| Formula | System | Theory | Remark | Hafnium 4f7/2 core-electron binding energy shift (ΔCEBE) from the same level in the substrate [eV] |
|---|---|---|---|---|
| hydroxylated (001) face of monoclinic-phase HfO₂ bearing 7.6 bridging OH groups per square nanometer | surface Hf atom (bonded to 7 O; 1.3 Å below the adsorbate-free surface's top heavy atom) beside reacted XeF2 (split into Xe (with no bond to the surface) and 2 × F (on Hf)), adsorbed at an areal density of 0.95/nm² | HSE06 ΔSCF on r²SCAN+rVV10 geometries | its lab check passed, but had no case like this; other products may be lower; less sure for a transition metal in a compound | 0.41 |